DFT results

compound & symmetry & system & measured & method & remark & result \\
\hline
PdSe & #194 & - & - & rVV10 & - & density of states within about 0.2 eV of the Fermi level 0.520 states/eV per atom; energy relative to the R-3m structure -49.40 meV/atom \\
Au4AgCuAl2 & R-3m & +4.5% shear strain between [11-20] and [1-100] & - & PBEsol & - & density of states within about 0.2 eV of the Fermi level 0.259 states/eV per atom; energy relative to the unstrained cell 4.480 meV/atom; shear stress 1.989 GPa \\
MnRu2PtNi4 & #123 & at the lattice parameters of MnCo2PtNi4 & - & LDA & - & density of states within about 0.2 eV of the Fermi level 1.396 states/eV per atom; spin polarisation near the Fermi level 11.31 %; largest spin moment on one atom 1.494 μB \\
MnNi2Al & Cmmm & on the lattice of MnPt2Al & - & LDA & - & density of states within about 0.2 eV of the Fermi level 0.592 states/eV per atom; mean Fermi velocity 3.663 10⁵ m/s; spin polarisation near the Fermi level -2.92 %; largest spin moment on one atom 3.557 μB \\
Ge4SiC5 & #160 & pressurized to 8 GPa & - & LDA & - & density of states within about 0.2 eV of the Fermi level 0.197 states/eV per atom \\
Ta7Ge & #139 & - & - & PBEsol & - & density of states within about 0.2 eV of the Fermi level 1.006 states/eV per atom \\
PbZn4Te5 & #166 & pressurized to 2 GPa & - & PBEsol & doubtful & density of states within about 0.2 eV of the Fermi level 0.291 states/eV per atom \\
NpN & #186 & - & NpN (Fm-3m): ordered moment = 1.4 μB (for Np) & r²SCAN & - & density of states within about 0.2 eV of the Fermi level 0.755 states/eV per atom; mean Fermi velocity 0.620 10⁵ m/s; spin polarisation near the Fermi level 96.59 %; largest spin moment on one atom 3.770 μB; energy relative to the rocksalt structure 127.7 meV/atom \\
SrAg2Hg6 & #71 & at the lattice parameters of SrMg2Hg6 & - & HSE06 & - & density of states within about 0.2 eV of the Fermi level 0.340 states/eV per atom \\
Cd3MgS3Se & P4/mmm & - & - & WC & - & density of states within about 0.2 eV of the Fermi level 0.116 states/eV per atom \\
RhCo4Ga5 & #123 & +1% [001] uniaxial strain, lateral dimensions fixed & - & PBEsol & - & density of states within about 0.2 eV of the Fermi level 0.566 states/eV per atom; spin polarisation near the Fermi level 22.47 %; largest spin moment on one atom 0.199 μB; energy relative to the unstrained cell 1.112 meV/atom; uniaxial stress, positive in tension 2.639 GPa \\
Sr2Cu3O5 & #65 & +1.6% [100] uniaxial strain, lateral dimensions fixed & - & r²SCAN & - & density of states within about 0.2 eV of the Fermi level 0.318 states/eV per atom; energy relative to the unstrained cell 2.711 meV/atom; uniaxial stress, positive in tension 4.064 GPa \\
ZrTa2SiC4 & #156 & - & - & HISS & - & density of states within about 0.2 eV of the Fermi level 0.428 states/eV per atom; shear modulus (Hill average) 70.56 GPa; Young's modulus (Hill average) 189.3 GPa; elastic constant C11 321.0 GPa; elastic constant C12 148.6 GPa; elastic constant C13 143.8 GPa \\
YAg2Al2 & #139 & - & - & PBEsol+SOC & - & density of states within about 0.2 eV of the Fermi level 0.527 states/eV per atom \\
Ag2CuAl4 & #166 & - & - & HLE17 & - & density of states within about 0.2 eV of the Fermi level 0.306 states/eV per atom \\
VAsSiO & #51 & - & - & r²SCAN & - & density of states within about 0.2 eV of the Fermi level 0.326 states/eV per atom; spin polarisation near the Fermi level 36.23 %; largest spin moment on one atom 1.985 μB \\
CoSbTe & Pmn21 & - & - & HSE06 & - & density of states within about 0.2 eV of the Fermi level 0.114 states/eV per atom \\
La2Ir4GaSn3 & #115 & - & - & TASK & - & density of states within about 0.2 eV of the Fermi level 0.576 states/eV per atom \\
Hf2PtNiSi4 & #6 & biaxially strained by +0.75% in the (001) plane & - & revTPSS & - & density of states within about 0.2 eV of the Fermi level 0.287 states/eV per atom \\
IrAg2CuAl4 & #156 & - & - & TPSS & - & density of states within about 0.2 eV of the Fermi level 0.225 states/eV per atom \\
Sn3S2Te4 & #156 & under uniaxial strain of +4.5% in the [11-20] direction & - & HSE06+D3(BJ) & - & density of states within about 0.2 eV of the Fermi level 0.306 states/eV per atom \\
MgPt4PdSb & #123 & biaxially strained by +0.75% in the (001) plane & - & PBEsol & - & density of states within about 0.2 eV of the Fermi level 0.383 states/eV per atom; energy relative to the unstrained cell 0.861 meV/atom; mean in-plane stress, positive in tension 1.529 GPa \\
AgPdSn & #216 & at the lattice parameters of AgAuSn & - & LDA & - & density of states within about 0.2 eV of the Fermi level 0.449 states/eV per atom; mean Fermi velocity 9.746 10⁵ m/s; shear modulus (Hill average) 11.40 GPa; Young's modulus (Hill average) 32.54 GPa; elastic constant C11 87.42 GPa; elastic constant C12 67.39 GPa \\
Hf3Te2 & #139 & biaxially strained by -1.2% in the (001) plane & - & rVV10 & - & density of states within about 0.2 eV of the Fermi level 0.489 states/eV per atom; energy relative to the unstrained cell 4.116 meV/atom; mean in-plane stress, positive in tension -2.377 GPa \\